| Crystal | System | Method | Remark | Desorption energy of the etching product [eV] |
|---|---|---|---|---|
| fluorinated monoclinic ZrO2(-111), with 18.0 F per nm² | reaction Zr(CF3COO)3* + F* → Zr vacancy + ZrF(CF3COO)3(g) at a top Zr atom (originally bonded to 6 F; already out on the surface, 6.4 Å from its lattice site), in a rebuilt form of the surface, 1.33 nm² cell | rev-vdW-DF2//r²SCAN+rVV10 | not checked against measurements; includes a rearrangement of the surface; the surface has many rebuilt forms, and lower ones may exist; the surface is metastable, as it has a lower form | 3.25 |
| α-AlF3(01-12) at its fivefold site | reaction Al(acnac)3* → Al vacancy + Al(acnac)3(g) (acnac = 4-iminopent-2-en-2-olate) at a top Al atom (originally bonded to 5 F), 1.92 nm² cell | HSE06-D3(BJ)//r²SCAN+rVV10 | not checked against measurements; a state may be metastable | 4.11 |